Formula, Symmetry, Case, Functional, Result
CdZn₂O₃ (cadmium zinc oxide), P6₃mc, -, optB88-vdW, lowest optical phonon at the zone centre (negative if imaginary) 21.16 cm⁻¹
ThVB₄ (thorium vanadium boride), Cmmm, -, r2SCAN, lowest optical phonon at the zone centre (negative if imaginary) 135.1 cm⁻¹
fluorite-type platinum dialuminide, Fm3̄m, -, PET-MAD-S 1.6 (machine-learned potential), lowest optical phonon at the zone centre (negative if imaginary) 231.7 cm⁻¹
Re-Pt-Ni compound RePt₂Ni, P4/mmm, -, PBEsol, lowest optical phonon at the zone centre (negative if imaginary) 96.89 cm⁻¹
Lu-Co-In compound Lu₂CoIn₃, P6₃/mmc, -, MACE-MPA-0 (machine-learned potential), lowest optical phonon at the zone centre (negative if imaginary) -40.91 cm⁻¹
Li₂MgPbGe₂ (lithium magnesium lead germanide), R3m, -, PET-OMat-S (machine-learned potential), lowest optical phonon at the zone centre (negative if imaginary) 46.41 cm⁻¹
Sr2ZrNbO6, P4/mmm, -, SevenNet-l3i5 (machine-learned potential), lowest optical phonon at the zone centre (negative if imaginary) -36.35 cm⁻¹
CdZnS₂ (cadmium zinc sulfide), P3m1, -2.4% uniaxial deformation along [0001], PBEsol, lowest optical phonon at the zone centre (negative if imaginary) 51.25 cm⁻¹; mean electronic relative permittivity 6.153
AuAlBr4, Cmmm, -, PBE+D3(BJ), lowest optical phonon at the zone centre (negative if imaginary) -36.21 cm⁻¹
CuTe₂Br, -, "sheet, in the unit cell of CuTe₂Cl", PBEsol, lowest optical phonon at the zone centre (negative if imaginary) 41.09 cm⁻¹
K-Au-Bi compound K₃Au₃Bi₂, P6̄m2, -, PET-OMat-S (machine-learned potential), lowest optical phonon at the zone centre (negative if imaginary) -72.43 cm⁻¹
Al6N5Sb, P3m1, -, PET-OMat-S (machine-learned potential), lowest optical phonon at the zone centre (negative if imaginary) 23.65 cm⁻¹
α-aluminium oxide, -, external pressure of 15 GPa, rigid-ion Morse (force field), lowest optical phonon at the zone centre (negative if imaginary) 289.2 cm⁻¹
V₂HfSi (vanadium hafnium silicide), Fm3̄m, -, PET-OMat-S (machine-learned potential), lowest optical phonon at the zone centre (negative if imaginary) 104.9 cm⁻¹
CSi3, P-4m2, at 3 GPa, PBE, lowest optical phonon at the zone centre (negative if imaginary) 183.7 cm⁻¹
Nb4SbAsBi2, Pc, -, PET-OMat-S (machine-learned potential), lowest optical phonon at the zone centre (negative if imaginary) 46.04 cm⁻¹
InAl₂P₂As, P3m1, -, LDA, lowest optical phonon at the zone centre (negative if imaginary) 56.05 cm⁻¹
rock-salt scandium monoantimonide, Fm3̄m, +2% uniaxial deformation along [001], revPBE, lowest optical phonon at the zone centre (negative if imaginary) 176.5 cm⁻¹
Al₃P₂As, P3m1, -0.5% uniaxial deformation along [0001], PBEsol, lowest optical phonon at the zone centre (negative if imaginary) 73.78 cm⁻¹; mean electronic relative permittivity 8.701
AgCuAl, P3m1, -, PET-OMat-S (machine-learned potential), lowest optical phonon at the zone centre (negative if imaginary) 88.01 cm⁻¹
niobium subcarbide (Nb₂C), P3̄m1, (0001) in-plane biaxial strain of -0.5%, r2SCAN, lowest optical phonon at the zone centre (negative if imaginary) 155.7 cm⁻¹
InGaNAs, R3m, -, PET-MAD-S 1.6 (machine-learned potential), lowest optical phonon at the zone centre (negative if imaginary) 76.28 cm⁻¹
hcp nickel, -, "+3% biaxial strain parallel to (0001), zero out-of-plane strain", PET-OMat-S (machine-learned potential), lowest optical phonon at the zone centre (negative if imaginary) 126.2 cm⁻¹
Ag-Au-In-Sn compound Ag₂AuIn₃Sn₂, Pm, -, SevenNet-l3i5 (machine-learned potential), lowest optical phonon at the zone centre (negative if imaginary) 30.36 cm⁻¹